Computed values

r²SCAN predicts that Sr₂TeSeV₄O₁₆ (C2/m, monoclinic) (uniaxial strain ∥ [100]: +1.5%, transverse dimensions constant) has an energy relative to the unstrained cell of 0.552 meV/atom and a uniaxial stress, positive in tension of 1.150 GPa. GFN1-xTB (tight binding) predicts that B₅AlP₅As (P3m1, trigonal) (uniaxial strain ε = +3% along [11-20]) has an energy relative to the unstrained cell of 9.177 meV/atom and a uniaxial stress, positive in tension of 7.016 GPa. r²SCAN predicts that Pd₃Si₄ (C2/m, monoclinic) (ε_biax = -1% in the (001) plane) (remark: doubtful) has an energy relative to the unstrained cell of 1.534 meV/atom. Stillinger-Weber (force field) gives ordered Cd₀.₇₅Hg₀.₂₅S₀.₅Se₀.₅ (R3m, rhombohedral) (ε_biax = +0.8% in the (11-20) plane) an energy relative to the unstrained cell of 1.180 meV/atom and a mean in-plane stress, positive in tension of 0.901 GPa. r²SCAN predicts that Ga (R-3m) (-0.75% biaxial strain in the (0001) plane) (remark: doubtful) has an energy relative to the unstrained cell of 1.252 meV/atom. vdW-DF-cx gives In₃S₄ (Cmmm, orthorhombic) (uniaxial strain ∥ [010]: -3%, transverse dimensions constant) (remark: doubtful) an energy relative to the unstrained cell of 7.976 meV/atom. PET-OMat-S (machine-learned potential) gives Ta₇W (C2/m, monoclinic) (+2.25% shear deformation between [010] and [001]) an energy relative to the unstrained cell of 1.289 meV/atom and a shear stress of 0.988 GPa. PET-MAD-S 1.6+D3(BJ) (machine-learned potential) predicts that Ga₃Al₃Sb₂PAs₃ (Cm, monoclinic) (uniaxial strain ∥ [100]: +3%, transverse dimensions constant) has an energy relative to the unstrained cell of 7.781 meV/atom and a uniaxial stress, positive in tension of 3.450 GPa. r²SCAN gives orthorhombic-I ZrO₂ (Pbca, orthorhombic) (+4.5% shear deformation between [010] and [001]) an energy relative to the unstrained cell of 9.104 meV/atom and a shear stress of 5.676 GPa. vdW-DF2 gives In₃Ga₃PAs₅ (R3, rhombohedral) (uniaxial strain ε = -0.5% along [0001]) an energy relative to the unstrained cell of 0.223 meV/atom and a uniaxial stress, positive in tension of -0.459 GPa. MACE-MPA-0 (machine-learned potential) predicts that ordered CaAuGa₁.₅Al₀.₅ (Cm, monoclinic) (uniaxial strain ∥ [100]: +3.6%, transverse dimensions constant) has an energy relative to the unstrained cell of 7.670 meV/atom and a uniaxial stress, positive in tension of 3.236 GPa. PET-OMAD-S (machine-learned potential) gives Ir₂SbAsS₂ (P2₁, monoclinic) (+4.5% shear deformation between [100] and [010]) an energy relative to the unstrained cell of 8.652 meV/atom and a shear stress of 3.614 GPa. GFN1-xTB (tight binding) predicts that TiVN₂ (R-3m, rhombohedral) (ε_biax = -1.5% in the (0001) plane) has an energy relative to the unstrained cell of 4.487 meV/atom and a mean in-plane stress, positive in tension of -6.607 GPa. EAM (force field) predicts that Co₃Ag₄Cu (P2/m, monoclinic) (ε_biax = +0.5% in the (001) plane) has an energy relative to the unstrained cell of 0.544 meV/atom and a mean in-plane stress, positive in tension of 1.195 GPa. CHGNet 0.3.0 (machine-learned potential) gives Ruddlesden–Popper Sr₃V₂O₇ (I4/mmm, tetragonal) (uniaxial strain ε = +2.4% along [100]) an energy relative to the unstrained cell of 2.026 meV/atom and a uniaxial stress, positive in tension of 2.005 GPa. r2SCAN+rVV10+SOC predicts that Fr₃RbCu₄ (Pmmm, orthorhombic) (ε_biax = -0.5% in the (001) plane) has an energy relative to the unstrained cell of 0.160 meV/atom and a mean in-plane stress, positive in tension of -0.134 GPa.